LaHg<sub>2</sub>Cd [Fm-3m] by BLYP => V/N 28.0 Å³/atom